compound; system; theory; remark; result
non-crystalline In-Zn oxide of metal composition In:Zn = 5:1; "O atom (of a hydroxyl; neighbours In at 2.24 Å (which has 6 O), In at 2.37 Å (6 O), In at 2.46 Å (6 O); H at 0.971 Å; 0.97 Å from the defect) at interstitial H (charge +1; as a hydroxyl; nearest metals In at 2.7 Å, Zn at 2.7 Å, In at 2.8 Å, In at 2.9 Å and In at 3.2 Å), 1 eV broadening, energy scale calibrated to ZnO's measured peak"; LAK with a full core hole on r2SCAN geometries; "not checked against measurements; a learned potential made the glass; includes a lasting rearrangement of the glass"; "cross section at the 1st of 2 maxima in the O K-edge NEXAFS spectrum 1.52 Mb; O K-edge XAS peak cross-section (peak 2 of 2) 0.85 Mb"
reduced-density amorphous InGaZnO4 (ρ = 5.24 g cm⁻³); "O atom (neighbours Ga at 1.84 Å (which has 4 O), Ga at 1.97 Å (5 O), Zn at 2.03 Å (5 O), In at 2.64 Å (5 O); 2.25 Å from the defect) at an O vacancy (charge +2; the missing O was bonded to 1 In and 2 Ga; nearest metals Ga at 2.0 Å, In at 2.6 Å, Zn at 2.8 Å, Ga at 2.8 Å and Ga at 3.2 Å), 1 eV broadening, energy scale calibrated to ZnO's measured peak"; LAK with a full core hole on r2SCAN geometries; "not checked against measurements; a learned potential made the glass; includes a lasting rearrangement of the glass"; "cross section at the 1st of 2 maxima in the O K-edge NEXAFS spectrum 1.15 Mb; O K-edge XAS peak cross-section (peak 2 of 2) 0.78 Mb"
amorphous In-Ga-Zn-O (In:Ga:Zn = 1:4:1); O atom (neighbours Ga at 1.87 Å (which has 5 O), Ga at 2.10 Å (5 O), In at 2.18 Å (6 O)), defect-free, quenched sample 5, 1 eV broadening, energy scale calibrated to ZnO's measured peak; LAK with a full core hole on r2SCAN geometries; "not checked against measurements; a learned potential made the glass"; "cross section at the 1st of 4 maxima in the O K-edge NEXAFS spectrum 0.96 Mb; O K-edge XAS peak cross-section (peak 2 of 4) 0.79 Mb; O K-edge XANES peak cross-section (peak 3 of 4) 0.92 Mb; O K-edge XAS peak cross-section (peak 4 of 4) 0.30 Mb"
non-crystalline In-Zn oxide of metal composition In:Zn = 1:2; "O atom (of a hydroxyl; neighbours Zn at 1.92 Å (which has 4 O), Zn at 2.02 Å (4 O), In at 2.34 Å (6 O); H at 1.031 Å; 1.03 Å from the defect) at interstitial H (charge +1; as a hydroxyl; nearest metals Zn at 2.3 Å, Zn at 2.4 Å, Zn at 2.5 Å, In at 2.6 Å and Zn at 2.7 Å), 1 eV broadening, energy scale calibrated to ZnO's measured peak"; r2SCAN with half a core hole; "not checked against measurements; a learned potential made the glass; includes a lasting rearrangement of the glass"; "cross section at the 1st of 2 maxima in the O K-edge NEXAFS spectrum 0.91 Mb; O K-edge XAS peak cross-section (peak 2 of 2) 1.38 Mb"
a-Ga2O3; "O atom (neighbours Ga at 1.89 Å (which has 4 O), Ga at 1.91 Å (4 O), Ga at 2.01 Å (5 O); 1.68 Å from the defect) at an O vacancy (charge +2; the missing O was bonded to 3 Ga; nearest metals Ga at 1.6 Å, Ga at 2.0 Å, Ga at 2.1 Å, Ga at 3.6 Å and Ga at 3.6 Å), 1 eV broadening, energy scale calibrated to ZnO's measured peak"; r2SCAN with half a core hole; "not checked against measurements; a learned potential made the glass; includes a lasting rearrangement of the glass"; "cross section at the 1st of 3 maxima in the O K-edge NEXAFS spectrum 1.36 Mb; O K-edge XAS peak cross-section (peak 2 of 3) 0.64 Mb; O K-edge XANES peak cross-section (peak 3 of 3) 0.45 Mb"
non-crystalline Ga-Zn oxide of metal composition Ga:Zn = 2:1; O atom (neighbours Ga at 1.90 Å (which has 5 O), Zn at 1.99 Å (4 O), Zn at 2.01 Å (4 O), Zn at 2.03 Å (4 O)), defect-free, quenched sample 6, 1 eV broadening, energy scale calibrated to ZnO's measured peak; r2SCAN with half a core hole; "not checked against measurements; a learned potential made the glass"; "cross section at the 1st of 2 maxima in the O K-edge NEXAFS spectrum 1.29 Mb; O K-edge XAS peak cross-section (peak 2 of 2) 0.73 Mb"
amorphous In-Zn oxide (In:Zn = 1:1); O atom (neighbours Zn at 1.95 Å (which has 4 O), Zn at 2.00 Å (4 O), Zn at 2.02 Å (4 O), In at 2.13 Å (5 O)), defect-free, quenched sample 7, 1 eV broadening, energy scale calibrated to ZnO's measured peak; r2SCAN with a full core hole; "not checked against measurements; a learned potential made the glass"; "cross section at the 1st of 2 maxima in the O K-edge NEXAFS spectrum 1.03 Mb; O K-edge XAS peak cross-section (peak 2 of 2) 0.45 Mb"
amorphous In-Ga oxide (In:Ga = 1:5); O atom (neighbours Ga at 1.81 Å (which has 4 O), Ga at 1.84 Å (4 O), In at 2.25 Å (6 O)), defect-free, quenched sample 8, 1 eV broadening, energy scale calibrated to ZnO's measured peak; LAK with a full core hole on r2SCAN geometries; "not checked against measurements; a learned potential made the glass"; σ_peak of the O K-edge absorption (single peak) 1.10 Mb
amorphous Ga-Zn oxide (Ga:Zn = 1:5); O atom (neighbours Ga at 1.85 Å (which has 5 O), Zn at 1.89 Å (4 O), Zn at 1.97 Å (4 O), Zn at 2.14 Å (4 O)), defect-free, quenched sample 6, 1 eV broadening, energy scale calibrated to ZnO's measured peak; LAK with a full core hole on r2SCAN geometries; "not checked against measurements; a learned potential made the glass"; "cross section at the 1st of 2 maxima in the O K-edge NEXAFS spectrum 1.16 Mb; O K-edge XAS peak cross-section (peak 2 of 2) 0.55 Mb"
amorphous In-Ga-Zn-O (In:Ga:Zn = 2:3:1); O atom (neighbours Ga at 1.84 Å (which has 4 O), Ga at 2.06 Å (5 O), In at 2.08 Å (4 O)), defect-free, quenched sample 7, 1 eV broadening, energy scale calibrated to ZnO's measured peak; r2SCAN with half a core hole; "not checked against measurements; a learned potential made the glass"; "cross section at the 1st of 4 maxima in the O K-edge NEXAFS spectrum 0.98 Mb; O K-edge XAS peak cross-section (peak 2 of 4) 1.00 Mb; O K-edge XANES peak cross-section (peak 3 of 4) 0.42 Mb; O K-edge XAS peak cross-section (peak 4 of 4) 0.56 Mb"
amorphous In-Ga-Zn-O (In:Ga:Zn = 5:1:3); O atom (neighbours In at 2.07 Å (which has 5 O), In at 2.18 Å (6 O), In at 2.23 Å (5 O), In at 2.47 Å (6 O)), defect-free, quenched sample 6, 1 eV broadening, energy scale calibrated to ZnO's measured peak; LAK with a full core hole on r2SCAN geometries; "not checked against measurements; a learned potential made the glass"; "cross section at the 1st of 3 maxima in the O K-edge NEXAFS spectrum 0.87 Mb; O K-edge XAS peak cross-section (peak 2 of 3) 0.67 Mb; O K-edge XANES peak cross-section (peak 3 of 3) 0.69 Mb"
non-crystalline In-Ga oxide of metal composition In:Ga = 2:1; "O atom (neighbours Ga at 1.86 Å (which has 4 O), Ga at 1.88 Å (4 O), In at 2.08 Å (5 O); 1.87 Å from the defect) at an O vacancy (charge +2; the missing O was bonded to 3 In and 1 Ga; nearest metals Ga at 2.1 Å, In at 2.4 Å, In at 2.6 Å, Ga at 3.2 Å and In at 3.3 Å), 1 eV broadening, energy scale calibrated to ZnO's measured peak"; r2SCAN with half a core hole; "not checked against measurements; a learned potential made the glass"; "cross section at the 1st of 2 maxima in the O K-edge NEXAFS spectrum 1.25 Mb; O K-edge XAS peak cross-section (peak 2 of 2) 0.53 Mb"
amorphous Ga-Zn oxide (Ga:Zn = 5:1); O atom (neighbours Ga at 1.84 Å (which has 4 O), Ga at 1.93 Å (5 O), Zn at 1.97 Å (4 O)), defect-free, quenched sample 4, 1 eV broadening, energy scale calibrated to ZnO's measured peak; r2SCAN with a full core hole; "not checked against measurements; a learned potential made the glass"; "cross section at the 1st of 5 maxima in the O K-edge NEXAFS spectrum 1.15 Mb; O K-edge XAS peak cross-section (peak 2 of 5) 1.09 Mb; O K-edge XANES peak cross-section (peak 3 of 5) 0.91 Mb; O K-edge XAS peak cross-section (peak 4 of 5) 0.56 Mb; O K-edge XAS peak cross-section (peak 5 of 5) 0.40 Mb"
non-crystalline In-Zn oxide of metal composition In:Zn = 2:1; O atom (neighbours Zn at 2.12 Å (which has 4 O), In at 2.12 Å (6 O), In at 2.19 Å (6 O), In at 2.30 Å (6 O)), defect-free, quenched sample 6, 1 eV broadening, energy scale calibrated to ZnO's measured peak; LAK with a full core hole on r2SCAN geometries; "not checked against measurements; a learned potential made the glass"; "cross section at the 1st of 3 maxima in the O K-edge NEXAFS spectrum 1.18 Mb; O K-edge XAS peak cross-section (peak 2 of 3) 0.78 Mb; O K-edge XANES peak cross-section (peak 3 of 3) 0.52 Mb"
amorphous In-Ga-Zn-O (In:Ga:Zn = 3:2:1); O atom (neighbours Ga at 1.82 Å (which has 4 O), Zn at 1.97 Å (5 O), In at 2.13 Å (6 O)), defect-free, quenched sample 2, 1 eV broadening, energy scale calibrated to ZnO's measured peak; r2SCAN with a full core hole; "not checked against measurements; a learned potential made the glass"; "cross section at the 1st of 2 maxima in the O K-edge NEXAFS spectrum 0.95 Mb; O K-edge XAS peak cross-section (peak 2 of 2) 1.09 Mb"
amorphous In-Ga-Zn-O (In:Ga:Zn = 1:2:1); "O atom (neighbours Ga at 1.85 Å (which has 4 O), Ga at 1.87 Å (4 O), Zn at 1.94 Å (3 O); 2.62 Å from the defect) at an O vacancy (charge 0; the missing O was bonded to 2 In, 1 Ga and 1 Zn; nearest metals Zn at 1.7 Å, In at 2.1 Å, In at 2.1 Å, Ga at 2.5 Å and In at 3.3 Å), 1 eV broadening, energy scale calibrated to ZnO's measured peak"; r2SCAN with a full core hole; "not checked against measurements; a learned potential made the glass"; "cross section at the 1st of 4 maxima in the O K-edge NEXAFS spectrum 1.06 Mb; O K-edge XAS peak cross-section (peak 2 of 4) 1.09 Mb; O K-edge XANES peak cross-section (peak 3 of 4) 0.36 Mb; O K-edge XAS peak cross-section (peak 4 of 4) 0.43 Mb"
amorphous In-Ga-Zn-O (In:Ga:Zn = 1:3:2); "O atom (of a hydroxyl; neighbours Zn at 2.01 Å (which has 4 O), In at 2.21 Å (5 O), Zn at 2.23 Å (4 O); H at 0.971 Å; 0.97 Å from the defect) at interstitial H (charge +1; as a hydroxyl; nearest metals Zn at 2.4 Å, In at 2.5 Å, Zn at 2.6 Å, Ga at 2.8 Å and Zn at 3.5 Å), 1 eV broadening, energy scale calibrated to ZnO's measured peak"; r2SCAN with a full core hole; "not checked against measurements; a learned potential made the glass"; "cross section at the 1st of 2 maxima in the O K-edge NEXAFS spectrum 1.45 Mb; O K-edge XAS peak cross-section (peak 2 of 2) 0.70 Mb"
amorphous In-Ga-Zn oxide (In:Ga:Zn = 3:1:1); O atom (neighbours Ga at 1.83 Å (which has 4 O), Zn at 1.95 Å (4 O), In at 2.08 Å (5 O)), defect-free, quenched sample 8, 1 eV broadening, energy scale calibrated to ZnO's measured peak; LAK with a full core hole on r2SCAN geometries; "not checked against measurements; a learned potential made the glass"; "cross section at the 1st of 4 maxima in the O K-edge NEXAFS spectrum 0.90 Mb; O K-edge XAS peak cross-section (peak 2 of 4) 1.05 Mb; O K-edge XANES peak cross-section (peak 3 of 4) 0.53 Mb; O K-edge XAS peak cross-section (peak 4 of 4) 0.45 Mb"
amorphous Ga-Zn oxide (Ga:Zn = 1:2); O atom (neighbours Zn at 1.85 Å (which has 4 O), Zn at 1.88 Å (4 O), Zn at 1.89 Å (4 O)), defect-free, quenched sample 7, 1 eV broadening, energy scale calibrated to ZnO's measured peak; r2SCAN with half a core hole; "not checked against measurements; a learned potential made the glass"; "cross section at the 1st of 2 maxima in the O K-edge NEXAFS spectrum 1.11 Mb; O K-edge XAS peak cross-section (peak 2 of 2) 0.57 Mb"
amorphous In-Ga-Zn-O (In:Ga:Zn = 4:1:1); O atom (neighbours Ga at 1.80 Å (which has 4 O), Ga at 1.91 Å (5 O), In at 2.08 Å (5 O)), defect-free, quenched sample 6, 1 eV broadening, energy scale calibrated to ZnO's measured peak; LAK with a full core hole on r2SCAN geometries; "not checked against measurements; a learned potential made the glass"; "cross section at the 1st of 2 maxima in the O K-edge NEXAFS spectrum 1.08 Mb; O K-edge XAS peak cross-section (peak 2 of 2) 0.68 Mb"
amorphous In-Ga-Zn oxide (In:Ga:Zn = 1:1:2); O atom (neighbours Zn at 1.97 Å (which has 4 O), Zn at 2.03 Å (4 O), In at 2.08 Å (5 O), In at 2.15 Å (5 O)), defect-free, quenched sample 8, 1 eV broadening, energy scale calibrated to ZnO's measured peak; r2SCAN with half a core hole; "not checked against measurements; a learned potential made the glass"; "cross section at the 1st of 3 maxima in the O K-edge NEXAFS spectrum 0.88 Mb; O K-edge XAS peak cross-section (peak 2 of 3) 1.16 Mb; O K-edge XANES peak cross-section (peak 3 of 3) 0.57 Mb"
amorphous In-Ga oxide (In:Ga = 1:2); "O atom (neighbours Ga at 1.80 Å (which has 4 O), Ga at 1.88 Å (4 O), In at 2.13 Å (5 O); 1.42 Å from the defect) at an O vacancy (charge +2; the missing O was bonded to 1 In and 2 Ga; nearest metals Ga at 1.7 Å, Ga at 1.9 Å, In at 2.2 Å, In at 3.2 Å and Ga at 3.5 Å), 1 eV broadening, energy scale calibrated to ZnO's measured peak"; r2SCAN with half a core hole; "not checked against measurements; a learned potential made the glass"; "cross section at the 1st of 2 maxima in the O K-edge NEXAFS spectrum 1.24 Mb; O K-edge XAS peak cross-section (peak 2 of 2) 0.81 Mb"
amorphous In-Ga-Zn-O (In:Ga:Zn = 2:1:1); "O atom (of a hydroxyl; neighbours Ga at 1.89 Å (which has 4 O), Zn at 2.17 Å (5 O), In at 2.19 Å (5 O); H at 1.012 Å; 1.01 Å from the defect) at interstitial H (charge +1; as a hydroxyl; nearest metals Ga at 2.5 Å, In at 2.6 Å, In at 2.6 Å, Zn at 2.8 Å and In at 2.9 Å), 1 eV broadening, energy scale calibrated to ZnO's measured peak"; r2SCAN with a full core hole; "not checked against measurements; a learned potential made the glass"; "cross section at the 1st of 2 maxima in the O K-edge NEXAFS spectrum 0.87 Mb; O K-edge XAS peak cross-section (peak 2 of 2) 1.35 Mb"
amorphous In-Ga-Zn-O (In:Ga:Zn = 3:1:2); O atom (neighbours Ga at 1.95 Å (which has 5 O), Zn at 1.97 Å (4 O), In at 2.17 Å (6 O), In at 2.43 Å (6 O)), defect-free, quenched sample 2, 1 eV broadening, energy scale calibrated to ZnO's measured peak; r2SCAN with half a core hole; "not checked against measurements; a learned potential made the glass"; "cross section at the 1st of 3 maxima in the O K-edge NEXAFS spectrum 1.19 Mb; O K-edge XAS peak cross-section (peak 2 of 3) 0.89 Mb; O K-edge XANES peak cross-section (peak 3 of 3) 0.38 Mb"